Formula & Case & Functional & Remark & Result \\
\hline
bare Ir(111) & reaction MoCl5 → MoCl4* + Cl* at a full inhibitor layer of (dimethylamino)trimethylsilane (bound by SiMe3(NMe2) → SiC5H14N* + ½ H2; 1.9 per nm²), 1.59 nm² cell & r2SCAN+rVV10 & the inhibitors move aside, over an unknown barrier & Bader charge of the reacting Mo atom at the transition state 1.58 e; Bader charge of the reacting Cl atom at the transition state -0.48 e \\
methylated amorphous SiO2 (a model of SiOCH), with 2.8 Si-CH3 and 1.4 OH per nm², carrying the product of O-H* + Ru(acac)2(CO)2 → O-Ru(acac)(CO)2* + Hacac & reaction Ru(acac)(CO)2* + H2 → RuH(CO)2* + Hacac, 1.45 nm² cell, gas at 10 Pa & transition-state theory on r2SCAN+rVV10 & not checked against measurements; one patch of a glass that a learned potential made; the slab may have a lower form & log10 of the net rate per site in s⁻¹, ignoring competing reactions (150 °C) -2.1; log10 of the net rate per site in s⁻¹, ignoring competing reactions (250 °C) -1.2; log10 of the net rate per site in s⁻¹, ignoring competing reactions (350 °C) -0.6; log10 of the net rate per site in s⁻¹, ignoring competing reactions (450 °C) -0.2 \\
hydroxylated m-ZrO$_{2}$($\bar{1}$11) with 4.5 × 10¹⁴ bridging OH/cm² & reaction [C2H5O]* + MoCl5 → Cl* + [C2H5O]MoCl4 at a full inhibitor layer of ethanol (bound by EtOH + OH* → C2H5O* + H2O; 4.5 per nm²), less one molecule per cell,, in-plane cell area 1.33 nm² & r2SCAN+rVV10 & not checked against measurements; in the adsorbed product the ligand only bridges to the surface & reaction energy (from the separated reactants to the adsorbed products) -2.15 eV \\
clean Co(0001) & reaction C5H14NSi* → CH3* + C4H11NSi* at a full inhibitor layer of (dimethylamino)trimethylsilane (bound by SiMe3(NMe2) → SiC5H14N* + ½ H2; 2.0 per nm²), in-plane cell area 1.47 nm² & optB88-vdW//r2SCAN+rVV10 & r2SCAN+rVV10 missed its lab check on layers' densities and losses & activation barrier 1.03 eV \\